1. Sb₄SeSTe₄ (Pm): sX-LDA calculated Eg (direct) 0.308 eV
2. MoSbF₆ (R3̄): r²SCAN mean atomic volume 15.5 Å³ per atom
3. Al₂SSeTe (P1), 52% unlike-species pairs, P1 ordering: PET-OMat-S (machine-learned potential) E − E(Cm ordering) -11.17 meV/atom
4. α-titanium, +1% (112̄0) biaxial strain: r2SCAN-L N(E) within ~0.2 eV of EF 1.083 states/eV per atom, mean magnitude of the group velocity on the Fermi surface 2.651 10⁵ m/s, E(ε) − E(0) 1.423 meV/atom, mean in-plane stress σ∥ (positive = tensile) 1.905 GPa
5. BaSrCdLaTe₄ (P2/m): WC (remark: doubtful: the average over energy may be far from the value at the Fermi level itself, and can even change the other way) N(E) within ~0.4 eV of EF 0.431 states/eV per atom
6. Ba₂NiO₂F₂ (I4/mmm): optB88-vdW (remark: doubtful: it includes the strain energy of another functional's geometry) formation energy from the elements -2.90 eV/atom
7. CdSiP2 (I-42d), +0.75% biaxial strain in the (001) plane: HSE perpendicular strain ε⊥ along the (001) normal -0.905 %
8. Ir3RhCo6 (P3m1): r²SCAN net magnetization 1.28 μB/atom
9. KGaSnS₄ (I4̄): GGA-PBEsol (remark: without LO-TO splitting) highest-frequency Γ mode without LO–TO splitting 367 cm-1
10. CoGe₂ (cobalt digermanide) (P4₂/mnm), +3% (001) biaxial strain: HSEsol+SOC mean atomic volume 16.2 Å³ per atom
11. CrAs (I41md): HSE max. atomic spin moment ms 3.387 μ_B; vs measured: CrAs (MnP type): ordered moment 1.7 μB (for Cr, double-helix order)
12. Hf₂InTe₄ (P2/m), +3% [010] uniaxial strain, lateral dimensions fixed: r²SCAN ⟨dNN⟩ 2.975 angstrom, smallest first-neighbour distance of indium 3.406 angstrom, maximum first-shell bond length around indium 3.496 angstrom
13. Hf₆CuAuAl₄ (I4/mmm): r2SCAN+rVV10 mean atomic volume 18.1 Å³ per atom
14. YVSe₄ (I4₁/a): r²SCAN mean atomic volume 25.2 Å³ per atom
15. CoPt₆In (P4/mmm): GGA-PBEsol (remark: not the ground state) orbital magnetic moment of the most magnetic element 0.021 μ_B, ν_VRH 0.361, polycrystalline P-wave velocity 4.304 km/s, polycrystalline shear wave velocity 2.009 km/s, Debye temperature (elastic) 272.9 K
16. K₂BaSiSe₄ (I4̄2m): HSE calculated bandgap 3.17 eV